First-principles data

crystal  system  method  remark  average distance between the defect C atom and 3 neighboring In atoms [Å]
cubic In2O3  substitutional C on the O site paired with an O vacancy defect, C1-symmetric defect with net charge 0  PBEsol at r2SCAN's lattice  the defect has a further local mode, which wasn't calculated  2.127